First-principles data

Compound	Symmetry	System	Theory	Remark	Result
Ru adatom on bare ZrN(100)	-	without surface reaction	RPBE	the same calculation in r2SCAN+rVV10 missed its lab check	binding energy against the free atom (positive if bound) 3.98 eV
clean Si(100)-p(2×2) with buckled dimers	-	surface Si atom (bonded to 3 Si, and to P of the adsorbate; 0.5 Å below the adsorbate-free surface's top heavy atom) beside intact adsorbed PCl3, at a coverage of 0.85/nm²	r2SCAN+rVV10	at best metastable, as a reacted form is lower	shortest bond length Si-Si 2.38 Å; longest bond length Si-Si 2.40 Å; bond length Si-P (to the adsorbate) 2.30 Å
reaction [Ag(H2O)4]⁺ + C2H2N3⁻ ⇌ [Ag(C2H2N3)(H2O)] + 3 H2O in aqueous solution	-	ligand, in any protonation state: 1,2,4-triazole	PBE0-D3(BJ)/SMD//B3LYP-D4 with 12 explicit outer waters	the same calculation in ωB97M-V/SMD missed its lab check; the method's mean absolute error on like measurements is 2.2 log units	log10 of the binding constant at 25 °C 7.4
IGZO	P2/m	Co_i migration, with its cations ordered, path: the lowest for long-range travel along one line, charge +2	HSE	a rival form or path lies close; the supercell may bias an open shell's anisotropy; not checked against measurements	lowest principal value of the saddle's elastic dipole less the ground state's orientation average (positive if it expands the crystal) -5.4 eV; middle principal value of the saddle's elastic dipole less the ground state's orientation average (positive if it expands the crystal) -0.7 eV; highest principal value of the saddle's elastic dipole less the ground state's orientation average (positive if it expands the crystal) 5.0 eV
a-In–Ga–Zn–O with cation ratio In:Ga:Zn = 2:3:1	-	O atom (bonded to 1 In and 2 Ga; 2.94 Å from the defect) at an O vacancy (charge 0; the missing O was bonded to 1 In and 2 Ga; nearest metals Ga at 1.5 Å, Ga at 1.5 Å, In at 2.3 Å, Ga at 2.7 Å and Ga at 3.5 Å)	r²SCAN	such values missed their lab check; a learned potential made the glass	quadrupole coupling C_Q of ¹⁷O 4.41 MHz; field-gradient asymmetry η 0.49
4H-SiC	P63mc	Ti on Si's site next to interstitial O, 4H polytype, charge 0, Cs symmetry, local vibrational mode: the 2nd highest of 2, in a phonon gap	r²SCAN	its lab check passed, but had no case like this; the structure may be metastable in r2SCAN	isotope shift of the harmonic wavenumber (¹⁸O in place of ¹⁶O at the defect's O) -6.8 cm-1; isotope shift of the harmonic wavenumber (¹³C in place of ¹²C at a C 1.40 Å from the defect's O) -11.1 cm-1
reaction cyclo[C(CH3)(O)CHCHCHCH]* → (MeCp)* + O* on Ir(211)	-	-	harmonic transition-state theory on RPBE//rev-vdW-DF2	-	log10 of the forward rate constant in s⁻¹ (200 °C) -0.5; log10 of the forward rate constant in s⁻¹ (300 °C) 1.9; log10 of the forward rate constant in s⁻¹ (400 °C) 3.6; log10 of the backward rate constant in s⁻¹ (300 °C, per site at unit coverages) -6.8
surface-hydroxylated m-HfO2(-111) (2.3 OH_t and 2.3 OH_br per nm²)	-	surface Hf atom (bonded to 6 O, and to O of the adsorbate; 1.6 Å below the adsorbate-free surface's top heavy atom; one of 2 alike) beside intact adsorbed Si(OEt)4, at a coverage of 0.76/nm²	PBEsol ΔSCF on r2SCAN+rVV10 geometries	its lab check passed, but had no case like this; its calibration, in a metal, may not carry over; less sure for a transition metal in a compound	core-level Hf 4f7/2 binding energy (from the vacuum level of the adsorbate-free surface, calibrated to one measured line) 20.95 eV
H-covered 2×2 AlN(0001) with adsorbed N adatoms	-	neutral Sc atom on Al's site, periodic surface cell, 1.00 nm²	RPBE//r2SCAN+rVV10	r2SCAN+rVV10 missed its lab check	segregation energy from the fifth atomic layer to the top atomic layer (a covered site) (negative if favourable) 0.30 eV; segregation energy from the fifth atomic layer to the top atomic layer (a site that bears an adatom) (negative if favourable) -1.05 eV; segregation energy from the fifth atomic layer to the third atomic layer (negative if favourable) -0.99 eV
As + Br system (two neutral atoms in free space)	-	lowest-energy state found, classical scattering from the repulsive branch, as a function of c.m. collision energy	scalar-relativistic MP2	not checked against measurements	momentum-transfer cross section (at 100 eV) 4.22 Å²; momentum-transfer cross section (at 300 eV) 2.57 Å²; momentum-transfer cross section (at 1000 eV) 1.41 Å²
F + Ba system (two neutral atoms in free space)	-	fluorine projectile, barium target at rest, energies in the laboratory system, classical scattering by the repulsive branch of the lowest state identified	scalar-relativistic r2SCAN	not checked against measurements	nuclear stopping cross section (at 114 eV) 78.0 eV Å²; nuclear stopping cross section (at 342 eV) 147 eV Å²; nuclear stopping cross section (at 1138 eV) 244 eV Å²; nuclear stopping cross section (at 3415 eV) 339 eV Å²
clean Ru(0001) surface	-	reaction [C4H7O]* + Ru(PhEt)(Et-chd) → [C4H7O]Ru(PhEt)* + Et-chd (Ru(PhEt)(Et-chd) = (1-ethyl-1,4-cyclohexadiene)(ethylbenzene)ruthenium) at a full inhibitor layer of butanal (bound by butanal → C4H7O* + ½ H2; 3.8 per nm²), less one molecule per cell,, 10 Pa gas pressure, 1.57 nm² cell	transition-state theory on rev-vdW-DF2//r2SCAN+rVV10	not checked against measurements; from a constrained structure, not a true saddle; with estimated vibrations	Arrhenius activation energy of the reaction from the adsorbed state (250 °C) 1.70 eV; log10 of the rate constant of the reaction from the adsorbed state in s⁻¹ (250 °C) -1.4; log10 of the reaction probability per collision (250 °C) -14.1
CH3Cl adsorbed on Si-terminated TiSi(210) (axes b < c < a)	-	-	rev-vdW-DF2	this method missed its lab check	adsorption energy (negative if bound) -0.73 eV; formation energy (against CH4(g), HCl(g) and H2(g)) 0.12 eV
(Mg, Ta)-codoped AlN in the rocksalt structure (4.17% and 2.08% of cation sites, respectively)	-	fully relaxed, single Al45Mg2TaN48 SQS	r2SCAN+rVV10	this method missed its lab check	energy relative to the wurtzite phase 265.7 meV per formula unit
the gas-phase dissociation ZrCl(NMe2) → ZrCl + NMe2	-	-	PBE0-D3(BJ)//ωB97X-D3(BJ)	not checked against measurements; a ground state's spin is unsure	bond dissociation energy at 0 K 3.91 eV
the reaction SiN(CH3)2* + H* → HN(CH3)2* + Si* on Si-terminated Mo3Si(110)	-	-	optB88-vdW//rev-vdW-DF2	not checked against measurements	reaction energy (each species adsorbed separately) -0.36 eV